Q: What does rev-vdW-DF2//r2SCAN+rVV10 give for the reaction Mo(cht)(CO)3 → Mo(cht)(CO)2* + CO* (and then CO leaves to the gas; Mo(cht)(CO)3 = tricarbonyl(cycloheptatriene)molybdenum) at a full inhibitor layer of ethanol (bound by EtOH → C2H5O* + ½ H2; 6.7 per nm²) on bare TiN(100) (1.78 nm² cell) (remark: not checked against measurements; a higher saddle may lie on the way; from a constrained structure, not a true saddle; its electronic state is in doubt)?
A: The activation barrier (from the adsorbed state) is 2.49 eV.

Q: What does transition-state theory on ωB97M-V//r2SCAN+rVV10 give for the reaction Hf(NMe2)4 → HfC8H24N4(H)* (in which the surface's O-H bond parts, with what it took from the surface in brackets; Hf(NMe2)4 = tetrakis(dimethylamido)hafnium) at a full inhibitor layer of p-toluidine (bound by toluidine + OH* → C7H8N* + H2O; 4.2 per nm²), less one molecule per cell, on amorphous HfO2 film surface with an areal OH density of 6.7/nm² (1.19 nm² supercell, gas pressure 10 Pa) (remark: not checked against measurements; one patch of a glass that a learned potential made; with estimated vibrations)?
A: The Arrhenius activation energy of the reaction from the adsorbed state (250 °C) is 0.61 eV, the log10 of the rate constant of the reaction from the adsorbed state in s⁻¹ (250 °C) is 3.2, the log10 of the reverse rate constant in s⁻¹ (250 °C) is 10.7 and the log10 of the forward rate per site in s⁻¹, ignoring the reverse reaction (250 °C) is -2.1.

Q: What does r2SCAN+rVV10 give for the reaction WF6 → WF5* + F* at a full inhibitor layer of aniline (bound by aniline → C6H6N* + ½ H2; 2.7 per nm²) on pristine W(110) (simulation cell cross-section 1.48 nm²) (remark: not checked against measurements; the inhibitors move aside, over an unknown barrier; the top may be a constrained point on the way into the layer)?
A: The transition-state energy (relative to the separated reactants) is -0.92 eV and the shift of the transition-state energy by the inhibitor (inhibited less uninhibited surface, each at its best site) is 1.18 eV.

Task: estimate the transition-state theory on HSE06-D3(BJ)//r2SCAN+rVV10 result for the reaction O-H* + RuCpEt(CO)2 → O-RuEt(CO)2* + CpH (RuCpEt(CO)2 = dicarbonyl(cyclopentadienyl)(ethyl)ruthenium) at a full inhibitor layer of bis(dimethylamino)dimethylsilane (bound by SiMe2(NMe2)2 + H* → SiC4H12N* + C2H7N; 2.1 per nm²) on amorphous SiO2 film surface with an areal OH density of 4.1/nm² (1.45 nm² supercell, gas pressure 10 Pa) (remark: not checked against measurements; an unconfirmed saddle; one patch of a glass that a learned potential made; the slab has a lower form; with estimated vibrations).
Answer: Arrhenius activation energy of the reaction from the adsorbed state (250 °C) 2.52 eV, log10 of the rate constant of the reaction from the adsorbed state in s⁻¹ (250 °C) -12.3, log10 of the reverse rate constant in s⁻¹ (250 °C) 11.9 and log10 of the reaction probability per collision (250 °C) -23.6

Q: What does transition-state theory on rev-vdW-DF2//r2SCAN+rVV10 (no better than guessing on published processes) give for the initial uptake of methoxo(methyl)bis(methylcyclopentadienyl)hafnium with no inhibitor on Ru(0001) surface with a (2×2) quarter layer of O in hcp sites versus amorphous SiO2 having 4.1 OH per nm² (10 Pa precursor partial pressure) (remark: this method missed its lab check on sticking probabilities; first steps on ideal surfaces, not a film's selectivity; one patch of a glass that a learned potential made; the limits are for a further step that takes 1 s or no time; the reference surface relaxed to a lower form; the slab has a lower form; this approach missed its lab check on selectivity)?
A: The lower limit of log10 of the uptake rate on O-covered Ru over that on SiO2 (350 °C) is 0.6 and the upper limit of log10 of the uptake rate on O-covered Ru over that on SiO2 (350 °C) is 1.9.

Task: estimate the transition-state theory on r2SCAN+rVV10 result for the reaction C4H10O3P* + H2O → BuPO3H2 + OH* at a full inhibitor layer of butylphosphonic acid (bound by BuPO3H2 + H* → PC4H10O3* + H2; 5.1 per nm²) on silicon (100) surface, 2×1 dimer reconstruction, with one hydrogen atom on each dimer atom (1.18 nm² supercell, gas pressure 10 Pa) (remark: this method missed its lab check on layers' densities and losses).
Answer: Arrhenius activation energy of the reaction from the adsorbed state (250 °C) 0.97 eV, log10 of the prefactor of the reaction from the adsorbed state in s⁻¹ (250 °C) 11.9, log10 of the rate constant of the reaction from the adsorbed state in s⁻¹ (250 °C) 2.6, log10 of the reverse rate constant in s⁻¹ (250 °C) 0.7, Arrhenius activation energy of desorption of the gaseous product (250 °C) 1.28 eV and log10 of the prefactor of desorption of the gaseous product in s⁻¹ (250 °C) 20.8

Q: What does r2SCAN+rVV10 give for H2 adsorbed on a full inhibitor layer of CF3COOH (bound by CF3COOH → C2O2F3* + ½ H2; 6.3 per nm²) on pristine Ru(0001) (simulation cell cross-section 1.57 nm²) (remark: this method missed its lab check on layers' densities and losses)?
A: The molecular adsorption energy (negative if bound) is -0.63 eV.

Task: estimate the r2SCAN+rVV10 result for the reaction Ru(EtCp)2 → Ru(EtCp)* + EtCp* (Ru(EtCp)2 = bis(ethylcyclopentadienyl)ruthenium) at a full inhibitor layer of octylphosphonic acid (bound by OctPO3H2 → PC8H18O3* + ½ H2; 5.4 per nm²) on pristine Cu(111) (simulation cell cross-section 1.48 nm²) (remark: not checked against measurements; a surface atom is drawn up, over an unknown barrier; from a constrained structure, not a true saddle; the inhibitors move aside, over an unknown barrier).
Answer: transition-state energy (relative to the separated reactants) 8.46 eV and activation barrier (from the adsorbed state) 8.96 eV

Task: estimate the transition-state theory on optB88-vdW//r2SCAN+rVV10 result for the reaction MoCl5 → MoCl4* + Cl* at a full inhibitor layer of (dimethylamino)dimethyl(3,3,3-trifluoropropyl)silane (bound by SiMe2(C2H4CF3)(NMe2) → SiC7H15NF3* + ½ H2; 2.0 per nm²), less one molecule per cell, on bare Mo(110) (1.54 nm² cell, gas at 10 Pa) (remark: not checked against measurements; an upper limit; its electronic state is in doubt; other bonds change too; with estimated vibrations).
Answer: log10 of the net rate per site in s⁻¹, ignoring competing reactions (250 °C) 4.1, log10 of the net rate per site in s⁻¹, ignoring competing reactions (400 °C) 4.1 and log10 of the net rate per site in s⁻¹, ignoring competing reactions (550 °C) 4.0

Task: estimate the transition-state theory on rev-vdW-DF2//r2SCAN+rVV10 result for the reaction Si-H* + RuCp2 → Si-Ru(C5H5)* + CpH (RuCp2 = bis(cyclopentadienyl)ruthenium) on (0001) face of beta-Si3N4 carrying 6.0 silicon-hydrogen bonds and 6.0 NH groups per square nanometre (1.50 nm² supercell, gas pressure 10 Pa) (remark: this method missed its lab check on sticking probabilities; a lower path may exist).
Answer: log10 of the net rate per site in s⁻¹, ignoring competing reactions (150 °C) -23.6, log10 of the net rate per site in s⁻¹, ignoring competing reactions (250 °C) -19.1, log10 of the net rate per site in s⁻¹, ignoring competing reactions (350 °C) -16.0 and log10 of the net rate per site in s⁻¹, ignoring competing reactions (450 °C) -13.8

Q: What does transition-state theory on rev-vdW-DF2//r2SCAN+rVV10 give for the reaction Mo(cht)(CO)3 → C10H7MoO3* + H* (by C-H scission, and then H2O leaves to the gas, taking the surface's OH with it; Mo(cht)(CO)3 = tricarbonyl(cycloheptatriene)molybdenum) on wurtzite-type CoO(0001) surface with a bridging OH coverage of 5.7 nm⁻² (model of the native oxide of Co) (1.40 nm² supercell, gas pressure 10 Pa) (remark: not checked against measurements; this method nearly closes the oxide's gap)?
A: The Arrhenius activation energy of desorption of the gaseous product (250 °C) is 0.69 eV and the log10 of the rate constant of desorption of the gaseous product in s⁻¹ (250 °C) is 9.7.

Task: estimate the transition-state theory on rev-vdW-DF2//r2SCAN+rVV10 result for the reaction [C4H9O3P]H* + MoO2Cl2 → [C4H9O3P]MoOCl2(OH)* at a full inhibitor layer of butylphosphonic acid (bound by BuPO3H2 → PC4H10O3* + ½ H2; 5.4 per nm²) on pristine Co(0001) (1.47 nm² supercell, gas pressure 10 Pa) (remark: not checked against measurements; a higher saddle may lie on the way; an unconfirmed saddle; with estimated vibrations).
Answer: log10 of the rate constant of the reaction from the adsorbed state in s⁻¹ (400 °C) -6.7

Task: estimate the transition-state theory on optB88-vdW//r2SCAN+rVV10 result for the reaction Hf(NMe2)4 → Hf(NMe2)3* + NMe2* (Hf(NMe2)4 = tetrakis(dimethylamido)hafnium) at a full inhibitor layer of butylphosphonic acid (bound by BuPO3H2 → PC4H10O3* + ½ H2; 4.8 per nm²) on bare Pt(111) (1.67 nm² cell, gas at 10 Pa) (remark: not checked against measurements; a surface atom is drawn up, over an unknown barrier; from a constrained structure, not a true saddle; the final products' energy is unknown; the inhibitors move aside, over an unknown barrier; with estimated vibrations).
Answer: log10 of the net rate per site in s⁻¹, ignoring competing reactions (150 °C) -33.7, log10 of the net rate per site in s⁻¹, ignoring competing reactions (250 °C) -28.7 and log10 of the net rate per site in s⁻¹, ignoring competing reactions (350 °C) -25.3

Q: What does r2SCAN+rVV10 give for bis(ethylbenzene)molybdenum adsorbed on amorphous Al2O3 with 7.2 F per nm² (2.22 nm² cell) (remark: not checked against measurements; a structure isn't fully relaxed; one patch of a glass that a learned potential made; the slab has a lower form)?
A: The molecular adsorption energy (negative if bound) is -1.30 eV.